At the r²SCAN+rVV10 level, the band of the bend of OH bonded to Si (mixed with the Si-O stretch of OH bonded to Si; the higher in wavenumber of 2 such; one mode per cell) at the reacting site after the step O-HfI3* + H2S → O-HfI2(SH)* + HI (earlier: HfI4 binds at O-H and loses I as HI) on OH-terminated α-cristobalite SiO$_2$(101) with 4.9 single Si-OH groups per nm² (cell covering 1.6 square nanometres) (remark: not checked against measurements; the product may have lower forms) shows an out-of-plane IR intensity per cell of 4.1 km/mol.